Computed values

We ran DFT-r2SCAN on NaBaAlF6 in Pna21 and found that its Al–F nearest-neighbor distance is 1.79 angstrom, its Na–F nearest-neighbor distance is 2.29 angstrom and its Ba–F nearest-neighbor distance is 2.60 angstrom.
When Ce2PS in I41/amd is calculated with DFT-r2SCAN, the ε1 at 633 nm is 4.1 and the imaginary permittivity ε″ at 633 nm is 4.7.
We ran r2SCAN+rVV10 on Rb3NbSe4 in I-43m and found that its hull distance is 50 meV/atom, its crystal binding energy relative to isolated atoms is 3.80 eV atom⁻¹ and its crystal density is 3.96 g/cc.
When Sr4PdPt2 in Cm, monoclinic is calculated with DFT-r2SCAN, the average volume per atom is 30.4 Å³/atom.